First-principles data

[r2SCAN+SOC] Cu1 Ga2 Pt4 Y1 (P4/mmm), keeping the YRh4CuGa2 lattice: computed E_gap = 0.00 eV
[DD-PBE0] ordered MgS0.5Se0.5 (P-4m2), uniaxially strained by +2.4% along [001]: computed E_gap = 4.30 eV
[SCAN] Al9 La1 Sr2 (R-3m): computed E_gap = 0.00 eV
[HSEsol] Ag1 Rh1 Se2 (R3m): computed E_gap = 0.95 eV
[AM05] Ba1 O3 Pd1 (R-3), keeping the CaPdO3 lattice: computed E_gap = 0.57 eV
[r2SCANh] Mo3S4SeTe (Cm): computed E_gap = 1.38 eV
[PBE0] Bi1 S3 Sc1 (P21/m), keeping the BiInS3 lattice: computed E_gap = 2.92 eV
[r2SCAN+rVV10] W3MoSe8 (P-6m2), on the lattice of W3MoS8: computed E_gap = 0.79 eV
[HSE06 hybrid DFT] ordered Al1.25Ga0.75O3 (P1) (remark: doubtful: the cell isn't fully relaxed): computed E_gap = 5.92 eV
[HSE06 hybrid DFT] C1 Se1 Ti1 Zr1 (P-6m2): computed E_gap = 0.00 eV
[rMS-RPBEl] Cu4 In1 Mg1 (F-43m): computed E_gap = 0.00 eV
[r2SCAN meta-GGA] Pt5 Sb1 Zr1 (P4/mmm): computed E_gap = 0.00 eV
[r2SCAN meta-GGA] Cd1 P1 Pt5 (P4/mmm): computed E_gap = 0.00 eV
[optB88-vdW] Ga1 Ge2 Nb4 Sb4 Si1 (I-42m): computed E_gap = 0.00 eV
[revTPSS] B3 W2 (Imm2): computed E_gap = 0.00 eV
[r2SCAN meta-GGA] C1 Hf2 Sb1 (R-3m): computed E_gap = 0.00 eV